DFT results

ωB97M-V//ωB97X-D3(BJ) predicts that the gas-phase dissociation RhCp(CO)(OH2)⁺ → Rh(CO)(OH2) + Cp⁺ (remark: not checked against measurements) has a ΔE of dissociation at 0 K of 4.89 eV.

ωB97M-V//ωB97X-D3(BJ) predicts that the gas-phase dissociation SnMe2I2⁺ (rearranged) → SnMe2I⁺ + I (remark: not checked against measurements) has a ΔE of dissociation at 0 K of 0.87 eV.

ωB97M-V//ωB97X-D3(BJ) gives the reaction TaCl₂(NH₂)⁺(g) → TaCl₂⁺(g) + NH₂(g) (remark: not checked against measurements) a ΔE of dissociation at 0 K of 5.28 eV.

ωB97M-V//ωB97X-D3(BJ) gives the gas-phase dissociation SiH2Me⁺ → SiH2⁺ + CH3 (remark: not checked against measurements) a ΔE of dissociation at 0 K of 4.51 eV.

ωB97M-V//ωB97X-D3(BJ) predicts that the gas-phase dissociation HfCp2(OMe)⁻ → HfCp(OMe) + Cp⁻ (remark: not checked against measurements; spin-contaminated; more diffuse functions might bind the anion more; the ion is at best metastable) has a ΔE of dissociation at 0 K of 2.49 eV.

ωB97M-V//ωB97X-D3(BJ) gives the gas-phase dissociation SnH3(OH)⁺ → SnH2(OH)⁺ + H (remark: not checked against measurements) a ΔE of dissociation at 0 K of 0.36 eV.

ωB97M-V//ωB97X-D3(BJ) gives gas-phase fragmentation of the GeH(SiH₃)⁻ anion to Ge(SiH₃)⁻ and atomic hydrogen (remark: not checked against measurements) a ΔE of dissociation at 0 K of 2.84 eV.

ωB97M-V//ωB97X-D3(BJ) gives the gas-phase dissociation Si(OH)3(OEt)⁺ → Si(OH)3 + OEt⁺ (rearranged) (remark: not checked against measurements) a ΔE of dissociation at 0 K of 1.89 eV.

ωB97M-V//ωB97X-D3(BJ) predicts that the gas-phase dissociation GeClBr2⁺ → GeClBr + Br⁺ (remark: not checked against measurements) has a ΔE of dissociation at 0 K of 4.79 eV.

ωB97M-V//ωB97X-D3(BJ) gives MoHF₂⁻(g) → MoF₂(g) + H⁻(g) (remark: not checked against measurements) a ΔE of dissociation at 0 K of 3.27 eV.

ωB97M-V//ωB97X-D3(BJ) gives the gas-phase dissociation HfOCl2⁺ → HfCl2⁺ + O (remark: not checked against measurements) a ΔE of dissociation at 0 K of 4.46 eV.

ωB97M-V//ωB97X-D3(BJ) gives the formation of WCl₅⁺ by gas-phase elimination of atomic H from the rearranged molecular ion WHCl₅⁺ (remark: not checked against measurements) a ΔE of dissociation at 0 K of 2.73 eV.

ωB97M-V//ωB97X-D3(BJ) predicts that the gas-phase dissociation BrF5⁺ → BrF4⁺ + F (remark: not checked against measurements) has a ΔE of dissociation at 0 K of 0.24 eV.

ωB97M-V//ωB97X-D3(BJ) gives the gas-phase unimolecular decomposition of the WHF₂ cation to WHF + F⁺ (remark: not checked against measurements) a ΔE of dissociation at 0 K of 15.11 eV.

ωB97M-V//ωB97X-D3(BJ) gives the reaction MnBr(CO)₃⁺(g) → MnBr(CO)₂⁺(g) + CO(g) (remark: not checked against measurements; far from the other functionals) a ΔE of dissociation at 0 K of 0.73 eV.

ωB97M-V//ωB97X-D3(BJ) predicts that the gas-phase unimolecular decomposition of the MgFCl cation to MgF + Cl⁺ (remark: not checked against measurements) has a ΔE of dissociation at 0 K of 6.28 eV.

ωB97M-V//ωB97X-D3(BJ) gives the gas-phase dissociation MoF2Cl2⁺ → MoF2Cl⁺ + Cl (remark: not checked against measurements) a ΔE of dissociation at 0 K of 3.36 eV.

ωB97M-V//ωB97X-D3(BJ) gives the gas-phase dissociation ZnH(OtBu)⁺ → Zn(OtBu)⁺ + H (remark: not checked against measurements) a ΔE of dissociation at 0 K of 2.61 eV.

ωB97M-V//ωB97X-D3(BJ) gives the gas-phase dissociation AlEtCl2⁻ → AlEtCl + Cl⁻ (remark: not checked against measurements) a ΔE of dissociation at 0 K of 2.31 eV.

ωB97M-V//ωB97X-D3(BJ) predicts that Si(SiH₃)Cl₃⁻(g) → Si(SiH₃)Cl₂(g) + Cl⁻(g) (remark: not checked against measurements) has a ΔE of dissociation at 0 K of 1.64 eV.

ωB97M-V//ωB97X-D3(BJ) predicts that the gas-phase dissociation SnH2Me2⁻ → SnHMe2 + H⁻ (remark: not checked against measurements; the ion is at best metastable) has a ΔE of dissociation at 0 K of 1.74 eV.

ωB97M-V//ωB97X-D3(BJ) predicts that the gas-phase dissociation InMe2(OSiMe3)⁺ → InMe2⁺ + OSiMe3 (remark: not checked against measurements) has a ΔE of dissociation at 0 K of 1.50 eV.

ωB97M-V//ωB97X-D3(BJ) predicts that the gas-phase dissociation ZnMe(OH)⁻ → Zn(OH)⁻ + CH3 (remark: not checked against measurements; more diffuse functions might bind the anion more; the ion is at best metastable) has a ΔE of dissociation at 0 K of 1.44 eV.

ωB97M-V//ωB97X-D3(BJ) gives gas-phase fragmentation of the NbF₅(CO)⁻ anion to NbF₄(CO)⁻ and atomic fluorine (remark: not checked against measurements) a ΔE of dissociation at 0 K of 5.21 eV.